Task: estimate the ωB97M-V/SMD//B3LYP-D4 result for the fourth intermediate in the aqueous cleavage of the Ti-N bond of Ti(OOH)(OH)2-NHTi(OH)3 (a cluster model of titanium nitride in peroxide) by HO2⁻ (keeping its O-O bond) (3 further explicit waters, etchant at 1 mol/L, a path on which the metal first binds the new group; at this point: with the bond whole and a new group other than water on the metal).
Answer: Ti(central)–N(leaving) Wiberg index 0.58, intrinsic atomic orbital (IAO) charge on the Ti center 1.43 e and IAO-derived partial atomic charge on the N being displaced -0.95 e